Hg₂SeTe in R3m
functional: PET-OMAD-S (machine-learned potential)
remark: without LO-TO splitting
highest Γ-point phonon frequency: 159 1/cm

TiMoS₂Te₂ in P-6m2, +1.5% isotropic strain within the (0001) plane
functional: PBE+D3(BJ)
volume: 21.2 Å^3/atom

cubic PbTiO₃
functional: rev-vdW-DF2
harmonic mean of the directional hole effective masses: 0.439 m_e

SrTi₂ZrO₆ in P4/mmm
functional: SevenNet-l3i5 (machine-learned potential)
lowest q = 0 optical phonon frequency ν_opt (minus sign if imaginary): -250.0 1/cm